Calculated properties

Co(CH3N(CH2)CH2CH2N(CH3)CH3) adsorbed on Co/Si-terminated CoSi2(110)
functional: rev-vdW-DF2
minimum bond length from adsorbed-species cobalt to surface silicon: 2.35 Å
shortest cobalt-cobalt bond from adsorbate to surface: 2.66 Å
minimum bond length from adsorbed-species carbon to surface silicon: 1.95 Å
minimum bond length from adsorbed-species nitrogen to surface cobalt: 2.15 Å
d_max(C-N) within the adsorbate: 1.50 Å
carbon–carbon bond length in the adsorbate: 1.53 Å